Calculated properties

LiLuSTe(11-20) slab (space group P3m1), film 10.2 angstroms in thickness
functional: HISS+SOC
CBM depth below vacuum: 2.7 eV

hexagonal Sb2Te (space group P-3m1), Mn substituting for Sb (site 3 of 3), 1 in 24
functional: r2SCAN+rVV10
ΔE_sub: 0.7 eV

MoNiCu2(110) slab (space group P4mm), film 9.1 angstroms in thickness
functional: r2SCAN+rVV10
vacuum work function: 4.5 eV

MgLa4Co (space group F-43m), Ni_Co, 1/4 substitution
functional: r2SCAN
near-Fermi-level density of states (DOS, window half-width ≈ 0.4 eV): 1.062 states/eV per atom